We ran r2SCAN+U on NaTi2O4 [Pnma] and found that its real permittivity ε′ at 633 nm is 4.0 and its Im(ε) at 633 nm is 0.72. We ran r2SCAN on Sr4Ca3Sn3N2 [Cmmm] and found that its CIELAB lightness L* is 69, its a* value is -3, its b* (CIELAB color) is -1 and its C* is 3.